compound & symmetry & system & method & remark & atomic volume [Å3/atom] \\
\hline
monoclinic YSc$_4$In$_3$N$_8$ (yttrium scandium indium nitride) & No. 6 & - & PBEsol & - & 12.1 \\
shandite-type Rh$_3$Pb$_2$Se$_2$ & - & - & PBE & - & 21.1 \\
Ga3AlN2As2 & Cmm2 & - & MACE-MPA-0 (machine-learned potential) & doubtful: it relaxed to a cell whose proportions differ from the given one's by over 8% & 16.6 \\
orthorhombic Mg-Ni-Zn compound MgNiZn & No. 74 & pressurized to 12 GPa & PBEsol & - & 12.8 \\
trigonal Ga$_3$Sb$_2$As & No. 156 & (0001) biaxial strain, ε = +1.5% & MACE-MPA-0 (machine-learned potential) & - & 28.4 \\
orthorhombic Al$_6$P$_5$As & No. 21 & - & PET-OMAD-S (machine-learned potential) & - & 20.8 \\
rhombohedral Sc$_2$InGaO$_6$ (scandium indium gallium oxide) & No. 146 & R3 configuration, 62% heteroatomic pairs & MACE-MPA-0 (machine-learned potential) & - & 11.8 \\
tetragonal Au-In-Sn compound AuIn$_2$Sn$_2$ & No. 107 & - & PBEsol & - & 23.9 \\